compound  space group  functional  result
Y4AuC2Bi  P-6m2  r2SCAN  shear modulus 45.0 GPa; Young's modulus 115 GPa; Poisson ratio 0.28; density 7.49 g/cm³; hydrostatic bulk modulus 86.5 GPa; universal anisotropy index 0.01
CuScSnSe3  Pnma  r2SCAN  mean electron mass 1.00 electron masses
Pb₂AgCs₃Br₉  No. 164  r²SCAN+rVV10  plasma frequency 1.75 eV; rms Fermi velocity 3.47 ×10⁵ m/s; resistivity times mean free path 60.5 ×10⁻¹⁶ Ω m²; lowest plasma frequency 1.71 eV; highest plasma frequency 1.82 eV; resistivity times mean free path along best axis 58.8 ×10⁻¹⁶ Ω m²
MnHg₃S₂F₆  No. 164  r²SCAN+U+rVV10  effective density of valence states at 300 K 2.2e+20 per cm³; distance to the next valence band of its spin 0.00 eV; distance to the valence top of the other spin 0.16 eV
CuRh₃La₂P₄  No. 115  r2SCAN  calculated band gap 0.00 eV
IrCaAsO₆  No. 163  HSE06  sizes of the largest moments within atomic spheres (Ir) 0.90 μB; sizes of the largest moments within atomic spheres (O) 0.10 μB
InY₂Ge₂  No. 127  r2SCAN  plasma frequency 3.69 eV; rms Fermi velocity 5.25 ×10⁵ m/s; resistivity times mean free path 19.8 ×10⁻¹⁶ Ω m²; lowest plasma frequency 3.52 eV; highest plasma frequency 4.01 eV; resistivity times mean free path along best axis 16.1 ×10⁻¹⁶ Ω m²
Ca2AgNiN2  Pmmm  r2SCAN  mean Bader basin volume (Ag) 21.8 Å³; mean Bader basin volume (Ca) 13.0 Å³; mean Bader basin volume (Ni) 18.8 Å³; mean Bader basin volume (N) 14.6 Å³